## TaW2B2 [No. 127]
HSE06 results
N(E) within ~0.2 eV of E_F: 0.366 states/eV per atom